{"formula": "HfVO4", "sg": "C2/m, monoclinic", "case": "scandium substituting for vanadium, 1 of 6 replaced", "xc": "r2SCAN", "total spin magnetic moment of the cell [μ_B]": 4, "maximum site-projected spin moment [μ_B]": 0.797}
{"formula": "tetragonal SnTiO3", "case": "copper substituting for tin, 1 of 8 replaced", "xc": "r2SCAN", "total spin magnetic moment of the cell [μ_B]": 1, "maximum site-projected spin moment [μ_B]": 0.632}
{"formula": "Ag2Cr2SiS6", "sg": "C2/m", "case": "P substituting for S (3-fold site), 1 in 18", "xc": "SCAN+rVV10", "remark": "not the ground state", "total spin magnetic moment of the cell [μ_B]": 17, "maximum site-projected spin moment [μ_B]": 2.935}
{"formula": "InAlPSb", "sg": "Cm, monoclinic", "case": "neutral phosphorus vacancy (site 2 of 4), supercell of 32 atoms", "xc": "SCAN", "remark": "doubtful: the moment doesn't fit the electron count, so bands are partly filled on this k-mesh", "total spin magnetic moment of the cell [μ_B]": 0.778, "maximum site-projected spin moment [μ_B]": 0.083}
{"formula": "Li2AlBS4", "sg": "I-4", "case": "Si substituting for B, 1 in 8", "xc": "r2SCAN", "remark": "doubtful: the moment doesn't fit the electron count, so bands are partly filled on this k-mesh", "total spin magnetic moment of the cell [μ_B]": 0.750, "maximum site-projected spin moment [μ_B]": 0.175}
{"formula": "RbCu2Br3", "sg": "Cmcm, orthorhombic", "case": "selenium substituting for bromine (4-fold site), 1 of 12 replaced", "xc": "SOGGA", "total spin magnetic moment of the cell [μ_B]": 0.999, "maximum site-projected spin moment [μ_B]": 0.139}
{"formula": "FrRb3Te2", "sg": "P-4m2, tetragonal", "case": "phosphorus substituting for tellurium, 1 of 8 replaced", "xc": "r2SCAN+rVV10", "total spin magnetic moment of the cell [μ_B]": 1, "maximum site-projected spin moment [μ_B]": 0.779}
{"formula": "AlB4N5", "sg": "I-4", "case": "Pb substituting for Al, 1 in 4", "xc": "PBEsol", "total spin magnetic moment of the cell [μ_B]": 0.999, "maximum site-projected spin moment [μ_B]": 0.190}
{"formula": "2H-WSe2", "case": "lithium substituting for tungsten, 1 of 18 replaced", "xc": "LDA", "remark": "doubtful: the moment doesn't fit the electron count, so bands are partly filled on this k-mesh", "total spin magnetic moment of the cell [μ_B]": 2, "maximum site-projected spin moment [μ_B]": 0.166}
{"formula": "Na2CdSnBr6", "sg": "R3, rhombohedral", "case": "neutral bromine self-interstitial, supercell of 30 atoms", "xc": "PBEsol", "remark": "doubtful: the moment doesn't fit the electron count, so bands are partly filled on this k-mesh", "total spin magnetic moment of the cell [μ_B]": 0.778, "maximum site-projected spin moment [μ_B]": 0.175}
{"formula": "cubic In2Ge2O7", "case": "mercury substituting for indium, 1 of 8 replaced", "xc": "MGGAC", "total spin magnetic moment of the cell [μ_B]": 1.015, "maximum site-projected spin moment [μ_B]": 0.113}
{"formula": "BaZrAs2O8", "sg": "C2/m, monoclinic", "case": "tin substituting for arsenic, 1 of 8 replaced", "xc": "PBEsol", "total spin magnetic moment of the cell [μ_B]": 1, "maximum site-projected spin moment [μ_B]": 0.570}
{"formula": "RuAgF6", "sg": "P-31c", "case": "O substituting for F, 8.33% O", "xc": "r2SCAN", "total spin magnetic moment of the cell [μ_B]": 5, "maximum site-projected spin moment [μ_B]": 1.779}
{"formula": "α-NiMoO4", "case": "gold substituting for molybdenum (site 2 of 2), 1 of 4 replaced", "xc": "r2SCAN+rVV10", "total spin magnetic moment of the cell [μ_B]": 7, "maximum site-projected spin moment [μ_B]": 1.628}
{"formula": "CsAuF4", "sg": "C2/m, monoclinic", "case": "magnesium substituting for gold (site 2 of 2), 1 of 4 replaced", "xc": "WC", "remark": "doubtful: the moment doesn't fit the electron count, so bands are partly filled on this k-mesh", "total spin magnetic moment of the cell [μ_B]": 0.779, "maximum site-projected spin moment [μ_B]": 0.164}
{"formula": "GaN", "sg": "P42/mnm, tetragonal", "case": "neutral gallium vacancy, supercell of 32 atoms", "xc": "r2SCAN", "total spin magnetic moment of the cell [μ_B]": 3, "maximum site-projected spin moment [μ_B]": 0.590}